DFT results

compound; space group; theory; frequency of the highest polar LO mode [cm-1]
GaIrS; Pmn21; r2SCAN; 419
Mn2K2RbF7; I4/mmm, no. 139; r2SCAN+U and HSE06; 478
TiNiLa2O6; P2_1/c, no. 14; r2SCAN+U and HSE06; 686
Ba2O2F2; C2/m, no. 12; r2SCAN; 379
BaSi7P10; P1, no. 1; r2SCAN; 535
normal spinel ZnLi2Cl4; -; r2SCAN; 368
ZnTl2I4; P2_1, no. 4; r2SCAN and r2SCAN+rVV10; 190
MoNbMnO6; P4_2nm, no. 102; r2SCAN+U and HSE06; 825
LaAlTe2; Pm; r2SCAN and r2SCAN+rVV10; 292
GaSc3O6; Cmc2_1, no. 36; r2SCAN; 753
Ca2TeSe; R-3m, no. 166; r2SCAN and r2SCAN+rVV10; 246
orthorhombic CaH2; -; r2SCAN; 1204